Formula & Case & Method & Remark & Result \\
\hline
α-cristobalite SiO2(101) with 4.9 single silanols per nm² & band of the symmetric Ru-C stretch of C bonded to O and Ru (one mode per cell) at the reacting site before the step O-Ru(C5H5)(CO)2* + H2O → O-Ru(OH)(CO)2* + CpH (earlier: RuCpEt(CO)2 binds at O-H and loses Et as C2H6), 1.6 nm² cell & r2SCAN+rVV10 & such values missed their lab check in r2SCAN+rVV10; less sure, as it couples to atoms that were held & harmonic vibrational wavenumber ν̃ 494 cm-1; harmonic frequency of the deuterated isotopologue (D replacing H) 492 cm-1 \\
Si(100)-(2×1):H with one H bonded to each Si of every dimer & band of the C-C stretch of CH3 bonded to C (mixed with the C-C stretch of CH2 bonded to C and Si; one mode per cell) at the reacting site after the step Si-H* + Si(nPr)Cl3 → Si-Si(nPr)Cl2* + HCl, 1.2 nm² cell & r2SCAN+rVV10 & the product may have lower forms & harmonic vibrational wavenumber ν̃ 1042 cm-1; harmonic frequency of the deuterated isotopologue (D replacing H) 857 cm-1 \\
bare hexagonal La$_2$O$_3$(0001) & band of the C-H stretch of CH3 bonded to N (the 2nd highest in wavenumber of 3 such; one mode per cell) at the reacting site after the step SiMe3(NMe2) → SiMe3* + NMe2*, 1.2 nm² cell & rev-vdW-DF2 & such values missed their lab check in r2SCAN+rVV10; the product may have lower forms & harmonic vibrational wavenumber ν̃ 2779 cm-1 \\
a-InGaZnO$_4$ with 6.9 surface OH sites per nm² & band of the bend of OH bonded to two Zn (mixed with the bend of OH bonded to Ga; the higher in wavenumber of 2 such; one mode per cell) at the reacting site before the step O-H* + O-AlMe2* → (O)2AlMe* + CH4 (earlier: AlMe3 monomer binds at O-H and loses Me as CH4), 1.2 nm² cell & PBEsol & such values missed their lab check in r2SCAN+rVV10; one small patch, and a learned potential made the glass & harmonic vibrational wavenumber ν̃ 884 cm-1 \\
β-Si$_3$N$_4$(0001) with NH$_2$ and NH coverages of 6.0 and 6.0 nm⁻² & band of the rock of CH3 bonded to N (mixed with the antisymmetric N-C stretch of CH3 bonded to N; the lower in wavenumber of 2 such; 10 modes per cell) at the reacting site after the step N-H* + Hf(NMe2)4 → N-Hf(NMe2)3* + HNMe2, 1.5 nm² cell & r2SCAN+rVV10 & such values missed their lab check in r2SCAN+rVV10; the product may have lower forms & harmonic vibrational frequency (intensity-weighted average) 1119 cm-1; harmonic frequency of the deuterated isotopologue (D replacing H) 910 cm-1 \\